Simulation summary

ordered In0.75Ga0.25P0.75As0.25 (space group Cm) was studied in evGW@r²SCAN, where its calculated electronic band gap equals 1.23 eV.
stannite-type Cu2HgSiTe4 was studied in HISS, where its calculated electronic band gap equals 1.25 eV.
Within HSE06 hybrid DFT, δ-hafnium mononitride (+2.4% uniaxial deformation along [111]) is found to have a calculated electronic band gap of 0.00 eV. Measurements on unstrained HfN (Fm-3m) find a band gap of 0 eV (a metal, no gap).
AlAuMgPt (space group F-43m) (in the MgRhPtAl lattice) was studied in HSEsol, where its calculated electronic band gap equals 0.00 eV.